Computed values

Q: What does r2SCAN on PBEsol geometries give for randomly distributed C interstitials in nickel monoaluminide (#221) (c = 6.1/100 per lattice site, initialized at the position found in a DFT site search) (remark: the interstitials may not be on their most stable site; many interstitials left their starting site; a cell changed shape, which a film might not allow; not fully relaxed)?
A: The change in energy per interstitial (if begun instead on the site that a learned potential chose) is -0.02 eV.

Task: estimate the LDA on PBEsol geometries result for randomly distributed O interstitials in titanium disilicide (#63) (12.1 per 100 lattice sites, begun on the site that a later DFT search found).
Answer: change in energy per interstitial (if begun instead on the site that a learned potential chose) -0.06 eV